Calculated properties

Ba2SrFeN3 (barium strontium iron nitride) [R-3, #148] / r2SCAN / enthalpy of formation: -0.75 eV atom⁻¹
Pd2S (palladium sulfide) [I-43d, #220] / r2SCAN+rVV10 / net spin moment: 0.00 μB per atom